At the PBE level, CoMnSeTe(11-20) [P3m1] (thickness t = 8.0 Å) (remark: doubtful) shows an average nearest-neighbor distance of 2.469 Å, a separation of the film's two opposite outermost atomic planes of 6.763 Å and a minimum atomic pair distance r_min of 2.347 Å. At the rev-vdW-DF2 level, a nanosheet of Sn2SSe [P21/m] (2-layer-thick film) shows an average nearest-neighbor distance of 2.690 Å, a thickness d from the bottommost to the topmost atom of 19.90 Å and a mean interlayer spacing ⟨d⟩ of 11.43 Å.